We ran HSE06 on EuSc(BO3)2 (R-3) and found that its computed E_gap is 2.96 eV.

We ran HSE06 on Br3Pb (C2/m, #12) and found that its computed E_gap is 2.58 eV.

We ran HSE06 on F6Fr2Os (P-3m1, #164) and found that its computed E_gap is 2.33 eV.

When Fe8O12Si (P21/m, #11) is calculated with HSE06, the computed E_gap is 1.46 eV.

When Sc5Pd2Ga5 (Immm) is calculated with r2SCAN, the computed E_gap is 0.00 eV.

When As2Ba3Ca3P4 (P-62m, #189) is calculated with r2SCAN+rVV10, the computed E_gap is 0.34 eV.

We ran HSE06 on Co3(AsO4)2 (P21/c) and found that its computed E_gap is 3.56 eV.

We ran HSE06 on FeSbTe (P21/c) and found that its computed E_gap is 0.00 eV.